DFT results

Compound  Space group  System  Method  Remark  Diffusion barrier along [001] without ZPE correction [eV]  Diffusion barrier along [001] with r2SCAN zero-point correction [eV]
TaN  P-6m2, #187  Cl diffusing interstitially, at rest Cl takes a site of N and pushes that atom out  r2SCAN+rVV10 on rescaled r2SCAN geometries  not checked against measurements; the small cell strains the interstitial, raising its energy; the small cell strains the saddle, raising its energy; a lower path may have been missed; reaching this path from the most stable site may cost more  4.11  4.10